crystal	symmetry	case	theory	remark	lowest optical phonon frequency at Γ (imaginary shown as negative) [cm^-1]
MnP-type NiSi	Pnma	+2.4% uniaxial strain along [001]	CHGNet 0.3.0 (machine-learned potential)	doubtful: it relaxed to a cell whose proportions differ from the given one's by over 8%	37.43